{"compound": "Sn3SiGeC3", "space_group": "P3m1", "method": "PET-OMat-S (machine-learned potential)", "remark": "doubtful: the cell and its end members may not have kept one structure", "energy of mixing from Sn3SiGe4 and Sn3SiC4 in the P3m1 structure [meV/atom]": -166.7}